Q: What does r²SCAN+rVV10 give for a C atom (in C5MoO5; bonded to O and Mo; one of 5 alike) of reacted Mo(CO)6 (split into C5MoO5 (on Si) and CO (on Si)) on clean Si(100)-p(2×2) with buckled dimers (θ = 0.85 nm⁻²) (remark: other products may be lower)?
A: The length of the C–O bond is 1.15 Å, the length of the C–Mo bond is 2.04 Å and the vertical position with respect to the top non-H surface atom prior to adsorption is 2.0 Å.

Task: estimate the HSE06 + Boltzmann transport with a constant mean free path result for ZrAuGa [P$\bar{6}$m2, No. 187] (cell and coordinates from the r²SCAN meta-GGA) (remark: the same calculation in r2SCAN missed its lab check; the mean Hall coefficient's sign depends on the scattering that is assumed).
Answer: ordinary low-field Hall coefficient R$_H$ for B ∥ a at 295 K (negative for electrons) -25.8 ×10⁻¹⁰ m³/C, initial slope dρ_H/dB of the ordinary Hall resistivity at 295 K for B ∥ c (negative if electron-like) 27.3 ×10⁻¹⁰ m³/C and low-field ordinary Hall constant at 295 K, averaged over field directions (positive if hole-like) -8.13 ×10⁻¹⁰ m³/C

Q: What does r²SCAN+rVV10 give for the band of the bend of OH bonded to Si (mixed with the Si-O stretch of OH bonded to Si; one mode per cell) at the reacting site before the step O-H* + HfCl4 → O-HfCl3* + HCl on dried a-SiO$_2$ with strained, exposed Si and 1.4 × 10¹⁴ free OH groups per cm² (supercell cross-section 1.5 nm²) (remark: such values missed their lab check in r2SCAN+rVV10; one small patch, and a learned potential made the glass)?
A: The harm. freq. is 854 cm-1.

Task: estimate the ωB97M-V/SMD//B3LYP-D4 result for the aqueous cleavage of the B-O bond of B(OH)2-OPO(OH)2 (a cluster model of borophosphosilicate glass) by HF2⁻ (3 further explicit waters, etchant at 1 mol/L, associative path) (remark: this method missed its lab check).
Answer: effective activation Gibbs energy at 25 °C (maximum rise above the lowest preceding minimum, reactants included) 33.1 kJ/mol and log10 of the Eyring rate constant per bond (s⁻¹) at 25 °C and 1 M etchant 7.0

Q: What does LAK on r²SCAN geometries give for an O atom (bonded to 2 Ga and 1 Zn; 3.54 Å from the defect) at an O vacancy holding one H (charge -1; as H on metal; the missing O was bonded to 1 In and 2 Zn; nearest metals Zn at 1.9 Å, In at 2.4 Å, Zn at 2.8 Å, Ga at 3.2 Å and Ga at 3.4 Å) in amorphous InGaZnO$_4$ with a low mass density of 5.24 g cm⁻³ (remark: such values missed their lab check; a learned potential made the glass; metals trap two of the electrons, and in HSE06 such forms are almost never as stable as charge +1)?
A: The electric quadrupole coupling constant C_Q of the O-17 nucleus is 4.95 MHz.

Q: What does rev-vdW-DF2 give for Ir(cyclo[CCH2CH2CHCHCH2CH2CH])(MeCp) adsorbed on Ir(111)?
A: The net QTAIM charge on the adsorbate is 0.03 e, the adsorption-induced work function change at a coverage of one adsorbate per 1.61 nm² is -1.36 eV and the ω$_{max}$ of the adsorbate (harmonic) is 3035 cm-1.

Task: estimate the binary-encounter-Bethe (BEB) theory on Hartree-Fock orbitals with an ωB97M-V threshold result for gaseous ZnCl(OAc) (name: (acetato)chlorozinc) (remark: not checked against measurements).
Answer: σ$_{ion}$ (total, electron impact, 12 eV) 0.227 Å², σ$_{ion}$ (total, electron impact, 15 eV) 1.22 Å², σ$_{ion}$ (total, electron impact, 20 eV) 3.52 Å², σ$_{ion}$ (total, electron impact, 30 eV) 7.29 Å², σ$_{ion}$ (total, electron impact, 50 eV) 10.9 Å² and σ$_{ion}$ (total, electron impact, 70 eV) 12.0 Å²

Task: estimate the PBEsol + Landauer transport result for Co substituting for Ni at the Σ3 (112)[1$\bar{1}$0] symmetric tilt grain boundary in CsCl-type NiAl (solute coverage of 1.24 nm⁻²) (remark: the same calculation in r2SCAN missed its lab check on pure metals' clean boundaries; the solute hardly binds there; the solute's site lies off the boundary plane; the functionals differ widely on the added resistance; what a magnetic solute adds depends strongly on the functional; the functionals differ on the solute's moment; may not be converged; its magnetic state is unsure).
Answer: solute-induced increase in specific grain boundary resistance 0.037 fΩ m², AR 0.318 fΩ m², average electron reflection coefficient 25.0 % and specific Landauer conductance (per unit area) 0.7881 ×10¹⁵ S/m²

Task: estimate the PBE0-D3(BJ)//ωB97X-D3(BJ) result for gaseous Rh(PF3)3 (name: tris(trifluorophosphine)rhodium) (remark: not checked against measurements).
Answer: IP_vert 8.32 eV, adiabatic ionisation potential (AIP) 7.35 eV, E(neutral) − E(anion) with both at the neutral equilibrium geometry 2.19 eV, adiabatic electron affinity (EA_a) 3.12 eV and VDE of the anion 4.10 eV

Q: What does PBEsol ΔSCF on r²SCAN+rVV10 geometries give for a C atom (in C4O4W; bonded to O and W, and to 3 Rh of the surface) of reacted W(CO)6 (split into C4O4W (on Rh) and 2 × CO (on Rh)) on pristine Rh(111) (θ = 1.01 nm⁻²) (remark: its lab check passed, but had no case like this; other products may be lower)?
A: The carbon 1s electron binding energy below the Fermi level after calibration against a single experimental peak is 285.51 eV.

Q: What does HSE06 give for O-site Cl in tetragonal lead titanate [P4mm, No. 99] (1b site, 1 Ti neighbours, mean distance 1.76 Å, μ$_i$ = μ$_i$(elemental phase)) (remark: not checked against measurements)?
A: The formation energy ΔE$_f$ with the Fermi level at the center of the bandgap is 1.85 eV, the ground-state defect charge for E$_F$ − E$_V$ = E$_g$/2 is 1 e, the charge-state +1 formation energy (E$_F$ at the VB maximum) is 0.28 eV and the charge-state 0 formation energy (E$_F$ at the VB maximum) is 2.60 eV.

Task: estimate the r²SCAN ΔSCF on r²SCAN+rVV10 geometries result for a surface O atom (bonded to H and 2 Hf; donating an H bond to O; 0.6 Å below the surface's top heavy atom; one of 3 alike) of hydroxylated m-HfO$_2$($\bar{1}$11) with terminal and bridging OH coverages of 2.3 and 2.3 nm⁻² (remark: its lab check passed, but had no case like this).
Answer: vacuum-referenced O 1s core-level binding energy calibrated against one experimental peak 536.22 eV, O 1s core-level shift with respect to the substrate line 1.02 eV, ΔBE_initial(O 1s) vs. substrate peak 0.13 eV and relaxation contribution to the O 1s chemical shift with respect to the substrate peak 0.89 eV

Q: What does scalar-relativistic Hartree-Fock give for an isolated neutral S–Se atom pair (lowest state found, impact parameter b = 0, vs. E$_{cm}$) (remark: not checked against measurements)?
A: The distance of closest approach r$_0$ at E = 1 eV is 1.680 Å, the distance of closest approach r$_0$ at E = 3 eV is 1.610 Å, the distance of closest approach r$_0$ at E = 10 eV is 1.463 Å, the distance of closest approach r$_0$ at E = 30 eV is 1.268 Å, the distance of closest approach r$_0$ at E = 100 eV is 0.998 Å and the distance of closest approach r$_0$ at E = 300 eV is 0.736 Å.

Task: estimate the RPA+rSE@PBEsol//r²SCAN+rVV10 result for AlMe3 adsorbed on bare 4H-SiC(11-20) (undissociated, 0.93 molecules/nm²) (remark: not checked against measurements; counts from the monomer, though the vapour can be largely dimers).
Answer: adsorption energy (negative if bound) -3.03 eV

Q: What does HSE06 give for Ca$_3$Au$_4$ [R$\bar{3}$, No. 148] (cell and coordinates from the r²SCAN meta-GGA)?
A: The ρλ along the a axis at constant λ is 24.4 ×10⁻¹⁶ Ω m², the resistivity–mean free path product for transport along c, constant-λ approximation is 21.3 ×10⁻¹⁶ Ω m² and the ratio λ/⟨σ⟩ of mean free path to direction-averaged conductivity (constant λ) is 23.3 ×10⁻¹⁶ Ω m².

Q: What does RPBE//rev-vdW-DF2 give for single-atom Si adsorbate on the Mo(111) facet (remark: the same calculation in rev-vdW-DF2 missed its lab check)?
A: The ΔE$_f$ [SiH$_4$(g)/H$_2$(g) reference] is -1.67 eV.

Task: estimate the r²SCAN+rVV10//rev-vdW-DF2 result for the reaction TiCpCl* → TiCl* + (Cp)* on Si-terminated C54-TiSi2(111) precovered with 8.8 Si per nm² (1.36 nm² cell) (remark: the same calculation in rev-vdW-DF2 missed its lab check on clean surfaces' barriers; the saddle is mainly another motion than the bond's breaking; the clean surface's value is doubtful).
Answer: difference in gas-referenced transition-state energy between the covered and clean surfaces (covered − clean) -0.21 eV

Q: What does RPBE + Boltzmann transport with electron-phonon scattering give for tetragonal tungsten disilicide (remark: the same calculation in r2SCAN missed its lab check on Hall coefficients for a constant mean free path)?
A: The ordinary low-field Hall coefficient R$_H$ for B ∥ a at 295 K (negative for electrons) is -3.93 ×10⁻¹⁰ m³/C, the initial slope dρ_H/dB of the ordinary Hall resistivity at 295 K for B ∥ c (negative if electron-like) is 38.9 ×10⁻¹⁰ m³/C, the low-field ordinary Hall constant at 295 K, averaged over field directions (positive if hole-like) is 10.3 ×10⁻¹⁰ m³/C and the phonon-limited Hall mobility at 295 K from direction-averaged transport coefficients is 84 cm² V⁻¹ s⁻¹.

Q: What does r²SCAN give for an La atom occupying an W site in amorphous W$_2$N (site average) (remark: a learned potential made the glass)?
A: The Q$_B$(La) is 0.93 e, the Bader atomic volume of La is 17.8 Å^3, the La magmom is 0.0 Bohr magnetons and the minimum interatomic distance to La is 2.50 Å.

Q: What does r²SCAN+rVV10 give for a single Mo adatom on Ru(0001) covered by one pseudomorphic Pt layer (remark: this method missed its lab check on metal adatoms; the added element's arrangement is assumed)?
A: The adatom adsorption energy, E$_{ads}$ = E(slab+atom) − E(slab) − E(atom) is -3.357 eV.

Task: estimate the GGA-PBEsol result for rutile TiO2 with 1 Al for Ti and 1 F for O in 8 formula units (lowest arrangement found, (101) film clamped to the lattice of SnO2, space group P1, the ideal rutile cell's axes, single domain at 0 K and fixed strain) (remark: the same calculation in r2SCAN+rVV10 missed its lab check; for one orientation of the dopants; the cell is polar, so this may be a frozen ferroelectric's response; undoped rutile TiO2 comes out much too soft).
Answer: minimum principal static relative permittivity 38.2, middle eigenvalue of the static dielectric tensor 58.1 and largest eigenvalue of the static dielectric tensor 109

Q: What does LAK on r²SCAN geometries give for an O atom (bonded to 3 In; 3.03 Å from the defect) at interstitial H (charge -1; as a hydroxyl; nearest metals Zn at 2.6 Å, In at 2.6 Å, In at 2.7 Å, Ga at 2.8 Å and Ga at 3.1 Å) in amorphous multicomponent oxide with In, Ga and Zn cations in a mole ratio of 4:2:3 (remark: such values missed their lab check; a learned potential made the glass; it may ionize in a larger cell; metals trap two of the electrons, and in HSE06 such forms are almost never as stable as charge +1)?
A: The electric quadrupole coupling constant C_Q of the O-17 nucleus is 4.93 MHz.

Q: What does r²SCAN give for an extra Ga atom in amorphous TaN (relaxed from the largest voids, mean over sites) (remark: this method missed its lab check; a learned potential made the glass; the glass settled further at some sites; single hops understate the barrier to diffusion)?
A: The migration barrier of the lowest-energy single hop, relative to its starting site is 1.71 eV and the solution energy at the easiest hop's saddle against bulk Ga is 3.00 eV.

Q: What does binary-encounter-Bethe (BEB) theory on Hartree-Fock orbitals with an ωB97M-V threshold give for gaseous W(CO)5(NCMe) (name: (acetonitrile)pentacarbonyltungsten) (remark: not checked against measurements; its ionization threshold is unsure; Hartree-Fock's electronic state may differ from DFT's)?
A: The σ$_{ion}$ (total, electron impact, 8 eV) is 0.452 Å², the σ$_{ion}$ (total, electron impact, 10 eV) is 1.89 Å², the σ$_{ion}$ (total, electron impact, 12 eV) is 3.15 Å², the σ$_{ion}$ (total, electron impact, 15 eV) is 4.68 Å², the σ$_{ion}$ (total, electron impact, 20 eV) is 8.36 Å² and the σ$_{ion}$ (total, electron impact, 30 eV) is 15.8 Å².

Task: estimate the transition-state theory on r²SCAN+rVV10 result for the reaction MoCl5 → MoCl4* + Cl* at a full inhibitor layer of butanethiol (bound by BuSH → C4H9S* + ½ H2; 5.6 per nm²) on bare TiN(100) (1.78 nm² cell, gas at 10 Pa) (remark: not checked against measurements; from a constrained structure, not a true saddle; other bonds change too; the adsorbed precursor is ionized, so this holds only at about one per cell; the inhibitors move aside, over an unknown barrier; the product can fall back, so it assumes a further step that takes 1 s; the reference layer relaxed to a lower form; the top may be a constrained point on the way into the layer; with estimated vibrations).
Answer: log10 of the net rate per site in s⁻¹ at 250 °C, for this reaction in the absence of competing ones -17.3, log10 of the net rate per site in s⁻¹ at 400 °C, for this reaction in the absence of competing ones -13.8 and log10 of the net rate per site in s⁻¹ at 550 °C, for this reaction in the absence of competing ones -13.6

Task: estimate the ωB97M-V/SMD//B3LYP-D4 with no outer waters and a literature proton hydration energy result for the aqueous half-reaction [Co(C2H8N2)(H2O)4]³⁺ + e⁻ ⇌ [Co(C2H8N2)(H2O)4]²⁺ (ligand, in any protonation state: ethylenediamine) (remark: this method missed its lab check; the method's mean absolute error on like measurements is 0.49 V).
Answer: standard-state reduction potential referenced to SHE 1.92 V

Task: estimate the HSE06 on r²SCAN geometries result for a Ga atom (bonded to 5 O; to 6 O without the defect; 2.23 Å from the defect) at an O vacancy holding two H (charge +2; as one H on metal and a hydroxyl; the missing O was bonded to 4 Ga; nearest metals Ga at 1.8 Å, Ga at 2.1 Å, Ga at 2.2 Å, Ga at 2.4 Å and Ga at 3.3 Å) in amorphous Ga2O3 (remark: such values missed their lab check; a learned potential made the glass).
Answer: nuclear quadrupole coupling constant C_Q of ⁷¹Ga -12.5 MHz

Task: estimate the HSE06 ΔSCF on r²SCAN+rVV10 geometries result for a C atom (in C3H7Cl2Si; bonded to 2 H, C and Si) of reacted Si(nPr)Cl3 (split into C3H7Cl2Si (on O) and Cl (with no bond to the surface)) on non-crystalline Al$_2$O$_3$ carrying 7.2 OH per nm² of surface (θ = 0.90 nm⁻²) (remark: its lab check passed, but had no case like this; one small patch, and a learned potential made the glass; the surface is metastable, as it has a lower form; other products may be lower).
Answer: BE(C 1s) relative to E$_{vac}$ of the surface prior to adsorption (single-line experimental calibration) 289.69 eV

Q: What does G0W0 from r²SCAN + r²SCAN relaxation energies give for S-site As in zinc-blende cadmium sulfide [F$\bar{4}$3m, No. 216] (remark: may be too deep; a charge may not be stable; not converged with the cell's size; not checked against measurements)?
A: The (+1/+2) level relative to the valence band maximum is 0.32 eV.

Q: What does PBE0-D3(BJ)//ωB97X-D3(BJ) give for the reaction ZrS$_2$(g) → ZrS(g) + S(g) (remark: not checked against measurements; a ground state's spin is unsure)?
A: The BDE(0 K) is 5.12 eV.

Q: What does HSE06 give for P at an interstitial site in α-gallium nitride (remark: a lower state may be missing; the guest may have taken a host atom's site; an unsure finite-size correction; the host's gap may be too narrow; this method missed its lab check)?
A: The (+3/+5) level relative to the valence band maximum is 1.10 eV and the (+3/+5) level's depth below the conduction band minimum is 2.11 eV.

Task: estimate the GGA-PBEsol result for fcc Al(111) leads across roughly 10 Å of liquid-quenched TiN (lowest-energy of 3 small samples, listed bottom to top, close-packed rows parallel, both leads aligned) (remark: the same calculation in r2SCAN missed its lab check; a learned potential made the glass; the film has reacted with the leads).
Answer: rigid work of separation at the weakest rigid cut 1.78 J/m2, relaxed work of separation at the weakest rigid cut 1.76 J/m2, W$_{sep}$ (rigid), lower Al to TiN 7.34 J/m2 and rigid-cut work of separation, TiN/upper Al 4.87 J/m2